tetragonal BaRh2B2 [I4/mmm, No. 139]
functional: r2SCAN + spin-orbit coupling
remark: The undoped crystal's own electrons and holes change the coefficient by 10 μV/K or more up to 10²¹ per cm³ at 300 K, up to 10²¹ at 600 K and up to 10²¹ at 900 K, and the second set's often at heavier doping and lower temperature too. Those values hang on the overlap, and on giving electrons and holes the same relaxation time. r2SCAN can close a real gap
undoped Seebeck coefficient α at 300 K (scattering rate ∝ DOS): 5 uV/K
undoped Seebeck coefficient α at 600 K (scattering rate ∝ DOS): 14 uV/K
undoped Seebeck coefficient α at 900 K (scattering rate ∝ DOS): 17 uV/K